Simulation summary

With r²SCAN, we obtain for the (21-32) surface of BaPd5 [P6/mmm] a surface energy of 1.31 J/m2. With DFT-LDA, we obtain for the LaPd3Pt2(110) surface [Cmmm] a surface energy of 1.86 J/m2. With r²SCAN, we obtain for the Pb15CdTe16(310) surface [Im-3m] a surface energy of 0.25 J/m2. Calculations on the PdTe7Se32(-111) surface [P1] with r2SCAN+rVV10 (remark: perhaps lowered by a distortion) yield a surface energy of 0.23 J/m2. With r2SCAN+rVV10, we obtain for the (101) surface of Ag3SiTe4 [I-42m] (remark: perhaps lowered by a distortion) a surface energy of 0.38 J/m2. Calculations on the AcIr2Zn4(110) surface [P4_2/mnm] with r²SCAN yield a surface energy of 1.19 J/m2. Calculations on the (211) surface of CaMg4Au2 [P42/mnm] with r²SCAN yield a surface energy of 0.83 J/m2. Calculations on the (021) surface of InGaTe3 [Cc] with r2SCAN+rVV10 yield a surface energy of 0.46 J/m2. With r²SCAN, we obtain for the La2Al2Sn(310) surface [P4/mbm] (remark: perhaps lowered by a distortion) a surface energy of 0.88 J/m2. As measured, Zr (α (hcp), P63/mmc) has a mean surface energy of 1.9 J/m². Calculations on the alpha-Zr(10-12) surface [P6_3/mmc] with r²SCAN yield a surface energy of 1.84 J/m2. With r2SCAN+rVV10, we obtain for the LaAsO4(010) surface [P2_1/c] (remark: perhaps lowered by a distortion) a surface energy of 0.96 J/m2. With r²SCAN, we obtain for the (210) surface of Zr3Ge [P42/n] a surface energy of 1.87 J/m2. Calculations on the (011) surface of IrSi29N40 [P1] with r²SCAN (remark: may be polar) yield a surface energy of 2.52 J/m2. With r2SCAN+rVV10, we obtain for the tetragonal double perovskite Sr2GaSbO6(121) surface (remark: may be polar) a surface energy of 1.60 J/m2. With r²SCAN, we obtain for the (211) surface of AcCu2Zn9 [I41/amd] a surface energy of 1.32 J/m2. Calculations on the CaMgGe(001) surface [Pnma] with r²SCAN yield a surface energy of 0.90 J/m2. With r²SCAN, we obtain for the KMgBO3(210) surface [P2_13] a surface energy of 0.80 J/m2. Calculations on the Ga2SiS(211) surface [I-42d] with r²SCAN yield a surface energy of 0.79 J/m2. With r²SCAN, we obtain for the Ta11PtSi24(20-1) surface [C2] a surface energy of 1.97 J/m2. With r²SCAN, we obtain for the (001) surface of Ca3Ni2In3 [C2/m] (no spin) a surface energy of 0.86 J/m2. With r2SCAN+rVV10, we obtain for the (011) surface of CsPrZnSe3 [Cmcm] a surface energy of 0.48 J/m2. With r²SCAN, we obtain for the Pd5Au5In2(20-1) surface [C2/m] a surface energy of 1.19 J/m2. With r²SCAN, we obtain for the Y2ZnS4(111) surface [Fd-3m] a surface energy of 0.72 J/m2. Calculations on the ScSbO3(10-11) surface [R3m] with r2SCAN+rVV10 yield a surface energy of 0.86 J/m2. Calculations on the Zn3Al2Te6(11-1) surface [C2] with r2SCAN+rVV10 yield a surface energy of 0.53 J/m2. Calculations on the Cu2SeBr(211) surface [I-42d] with r2SCAN+rVV10 yield a surface energy of 0.47 J/m2. Calculations on the (11-23) face of keithconnite (Pd20Te7) with r²SCAN yield a surface energy of 0.94 J/m2. With r²SCAN, we obtain for the Sr2Pt2Cd(011) surface [Immm] a surface energy of 0.74 J/m2. Calculations on the Hf5Te(101) surface [C2/m] with r²SCAN yield a surface energy of 1.38 J/m2. Calculations on the (001) surface of Hf5Re4Cu [P4/mmm] with r²SCAN yield a surface energy of 1.74 J/m2. Calculations on the (100) surface of Zr3Pt4Sb4 [I-42m] with r²SCAN yield a surface energy of 1.42 J/m2. Calculations on the ZnSnF4(001) surface [P-1] with r2SCAN+rVV10 yield a surface energy of 0.32 J/m2.